DFT (r2SCAN) run on TiV2PtN (space group P4/mmm) finished: Drude plasma frequency = 2.38 eV, rms band velocity at the Fermi level = 2.66 ×10⁵ m/s, ρ·λ = 26.7 ×10⁻¹⁶ Ω m², ωp,min = 1.91 eV, highest plasma frequency ωp in any direction = 3.12 eV, ρ × λ (best axis) = 18.2 ×10⁻¹⁶ Ω m²
DFT (r2SCAN) run on La2Ir3Ge (space group #166) finished: Drude plasma frequency = 4.43 eV, rms band velocity at the Fermi level = 5.01 ×10⁵ m/s, ρ·λ = 13.3 ×10⁻¹⁶ Ω m², ωp,min = 3.94 eV, highest plasma frequency ωp in any direction = 5.27 eV, ρ × λ (best axis) = 10.0 ×10⁻¹⁶ Ω m²